Simulation summary

At the HSE06-D3(BJ)//r2SCAN+rVV10 level, HfCl4 adsorbed on a full inhibitor layer of (dimethylamino)trimethylsilane (bound by SiMe3(NMe2) + H* → SiC3H9* + C2H7N; 2.8 per nm²) on amorphous SiO$_2$ film surface with an areal OH density of 4.1/nm² (in-plane cell area 1.45 nm²) (remark: not checked against measurements; one patch of a glass that a learned potential made; the slab has a lower form) shows a molecular adsorption energy (negative if bound) of -0.67 eV.